Computed values

| Compound | Symmetry | Method | Result |
|---|---|---|---|
| orthorhombic TiTa2Mo intermetallic | Immm, #71 | isotropic Eliashberg theory in r2SCAN | Tc obtained from the isotropic Eliashberg equations with the r²SCAN functional 4.0 K |
| V2F7 | C2/c | r2SCAN+U | total magnetic moment per atom 0.00 μB/atom |